Computed values

rev-vdW-DF2 gives Sn2Ge2SSe3 (space group Pm) (at 3 GPa) a calculated smallest valence-to-conduction band gap at the same k-point of 0.511 eV. r2SCAN predicts that ordered Sn0.375Si0.625 (space group P-43m, no. 215) has a calculated smallest valence-to-conduction band gap at the same k-point of 0.807 eV. When unstrained CdO3Sn (ilmenite, R-3) is measured, the band gap is 3.07 eV. HSE06@PBE gives ilmenite CdO3Sn (space group R-3, no. 148) (-1% (0001) biaxial strain) a calculated smallest valence-to-conduction band gap at the same k-point of 2.812 eV. HSE06 predicts that Tl2TiF6 (space group P-3m1) has a calculated smallest valence-to-conduction band gap at the same k-point of 5.045 eV.